AlNi [P4/mmm] by DFT-PBE (remark: doubtful: the cell and its end members may not have kept one structure) → enthalpy of mixing ΔH_mix with respect to pure Fm3̄m nickel and Fm3̄m aluminum -661.6 meV/atom